Calculated properties

GeSi5 (space group I-4m2, no. 119), (110) plane strained biaxially by -1.5% by GW (G0W0@PBE) (remark: doubtful: the step to a band edge, which was taken from another method's bands, may not hold here) → calculated minimum vertical band gap 0.937 eV